DFT results

Q: What does optPBE-vdW give for Ge2 Pb1 Se3 (space group #63) (remark: doubtful: it includes the strain energy of another functional's geometry)?
A: The energy of mixing from PbSe and GeSe in the P63/mmc structure is 17.61 meV/atom.

Q: What does hybrid DFT (HSE06) give for Ge5 Pb1 Se6 (space group #189) (remark: doubtful: the cell and its end members may not have kept one structure)?
A: The energy of mixing from PbSe and GeSe in the P63/mmc structure is 12.71 meV/atom.